Crystal	Space group	System	measured	Theory	Result
Ca2Ir2SO5	#8	-	-	SevenNet-l3i5 (machine-learned potential)	volume 12.7 Å³/atom
ZrO2	Pca21	(100) surface, 10.6 Å film	ZrO2 (phase not stated): electron affinity 2.07 eV	DFT (PBE)	electron affinity 3.31 eV